Computed values

- elementary step CF₃CHO* + * → CF₃CO* + H* on Rh(100): harmonic transition-state theory on r2SCAN+rVV10//rev-vdW-DF2 (remark: the same calculation in rev-vdW-DF2 missed its lab check on barriers) base-10 logarithm of the forward reaction rate constant in s⁻¹ at 200 °C 13.0, base-10 logarithm of the forward reaction rate constant in s⁻¹ at 300 °C 13.0, base-10 logarithm of the forward reaction rate constant in s⁻¹ at 400 °C 13.1, log₁₀(k_−1/s⁻¹), reverse step, per site with θ = 1 for each reacting adsorbate, T = 300 °C 5.6, base-10 logarithm of the reactive sticking coefficient at 300 °C 0.0
- cyclo[CH(O)CHCH₂CH₂CHCH]* + O* → cyclo[CH(O)CHCHCH₂CHCH]* + OH* on Ir(100): harmonic transition-state theory on RPBE//rev-vdW-DF2 200 °C forward rate constant per site at unit coverages, log10(k/s⁻¹) 2.2, 300 °C forward rate constant per site at unit coverages, log10(k/s⁻¹) 4.0, 400 °C forward rate constant per site at unit coverages, log10(k/s⁻¹) 5.3, log₁₀(k_−1/s⁻¹), reverse step, per site with θ = 1 for each reacting adsorbate, T = 300 °C 0.0